First-principles data

compound & theory & remark & enthalpy of activation, ΔH‡, at T = 298 K for a single step, with separated reactants as the zero of enthalpy [kJ/mol] & G$_{TS}$ − ΣG(separated reactants) at 298 K and 1 bar, one step [kJ/mol] & G$_{TS}$ − ΣG(separated reactants) at 500 K and 1 bar, one step [kJ/mol] & G$_{TS}$ − ΣG(separated reactants) at 700 K and 1 bar, one step [kJ/mol] \\
\hline
gas-phase reaction Sn(OiPr)4 + HF → SnF(OiPr)3 + iPrOH & ωB97M-V//PBE0-D3(BJ) & not checked against measurements; the saddle lies below the separated products; the reactants first form a complex; the barrier from the reactants' complex may be much higher & -30.6 & 10 & 38 & 66 \\